When Zr2GaN [R-3m, rhombohedral] is calculated with DFT (PBEsol), the C13 is 108.1 GPa, the C33 is 233.6 GPa, the C44 is 92.38 GPa, the polarization-averaged intraband plasma energy is 4.093 eV, the ωp (basal plane) is 4.130 eV and the ωp ∥ c is 4.019 eV. We ran DFT (PBEsol) on CsLiSe [P4/nmm, tetragonal] and found that its C13 is 13.86 GPa, its C33 is 28.48 GPa, its C44 is 10.86 GPa, its Poisson's ratio (Voigt–Reuss–Hill average) is 0.238, its vL (polycrystal) is 2.953 km/s and its polycrystalline transverse sound velocity is 1.731 km/s. When B5N4Sb [I-4, tetragonal] is calculated with DFT (PBEsol), the C13 is 136.3 GPa, the C33 is 496.3 GPa, the C44 is 246.6 GPa, the Poisson's ratio (Voigt–Reuss–Hill average) is 0.169, the estimated Vickers hardness (empirical correlation) is 31.37 GPa and the vL (polycrystal) is 10.32 km/s. When VW3 [P4/mmm, tetragonal] is calculated with HSE12, the C13 is 192.2 GPa, the C33 is 542.8 GPa, the C44 is 106.5 GPa, the Poisson's ratio (Voigt–Reuss–Hill average) is 0.314, the vL (polycrystal) is 5.404 km/s and the polycrystalline transverse sound velocity is 2.814 km/s.